Simulation summary

[r²SCAN] ordered TiSi0.75Ge0.25 (P2/m), neutral Si vacancy defect (site 3 of 3), periodic cell with 32 atoms: mean density of states in a window of roughly ±0.4 eV centred on E_F = 0.609 states/eV per atom
[r²SCAN] L10 NiPt (P4/mmm), Ru atom occupying a Pt lattice site, 1 in every 16 substituted: mean density of states in a window of roughly ±0.4 eV centred on E_F = 0.978 states/eV per atom, spin polarisation near the Fermi level = -54.38 %, net μ_spin per cell = 22.49 μB, highest spin magnetic moment among all atomic sites = 1.820 μB
[HSE06] Ti3Nb2W2N7 (P3m1), Pb substituting for W (site 2 of 2), 12.5% Pb: mean density of states in a window of roughly ±0.4 eV centred on E_F = 0.272 states/eV per atom
[HSE06] SrRuFeGe2 (I-4m2), Ga substituting for Ge, 25% Ga: mean density of states in a window of roughly ±0.4 eV centred on E_F = 0.289 states/eV per atom, spin polarisation near the Fermi level = 8.51 %, net μ_spin per cell = 5.171 μB, highest spin magnetic moment among all atomic sites = 3.054 μB
[r²SCAN] La2Pt3Al4Sn (P-4m2), neutral Al vacancy (site 3 of 3), 30-atom cell: mean density of states in a window of roughly ±0.4 eV centred on E_F = 0.589 states/eV per atom
[LDA] ZrMoSe3Te (P3m1), P atom occupying a Se lattice site (site 3 of 3), 1 in every 12 substituted: mean density of states in a window of roughly ±0.4 eV centred on E_F = 0.393 states/eV per atom
[r²SCAN] Cr23C6-type Co23B6: mean density of states in a window of roughly ±0.4 eV centred on E_F = 0.907 states/eV per atom, spin polarisation near the Fermi level = -61.76 %, highest spin magnetic moment among all atomic sites = 2.227 μB
[LDA] L12 TiIr3 (Pm-3m), W substituting for Ir, 8.33% W: mean density of states in a window of roughly ±0.4 eV centred on E_F = 0.691 states/eV per atom